Computed values

Na3LiF4 (Pm-3m) | SevenNet-0+D3(BJ) (machine-learned potential) | excess enthalpy over a mechanical mixture of Fm-3m LiF and Fm-3m NaF: 42.18 meV per atom